Computed values

Task: estimate the PBEsol result for YTaO$_{4}$ (yttrium tantalum oxide) (space group #115) (remark: doubtful).
Answer: m$_{h}$* (harmonic average over directions) 1.326 m_e

Task: estimate the LDA result for cubic Ti$_{2}$C (-0.8% (110) biaxial strain).
Answer: density of states N(E) averaged over approximately E$_{F}$ ± 0.4 eV 0.532 states/eV per atom

Q: What does SevenNet-0 (machine-learned potential) give for Ga$_{5}$AlAs$_{6}$ (gallium aluminum arsenide) (space group #8) (remark: without LO-TO splitting)?
A: The highest optical phonon frequency at Γ is 305 cm⁻¹.

Q: What does PBEsol give for C40 CrSi$_{2}$?
A: The lattice constant a is 4.367 Å, the c lattice constant is 6.316 Å, the mass density is 5.167 g/cm^3, the mean distance to the closest neighbouring atom is 2.453 Å, the minimum first-shell distance around Cr is 2.454 Å and the maximum distance from Cr to its first-shell neighbors is 2.523 Å.
In experiments on CrSi2 (P6222), a = 4.422, c = 6.351 Å (hexagonal) and the density is 4.93 g/cm³ (298 K, experimental, not X-ray).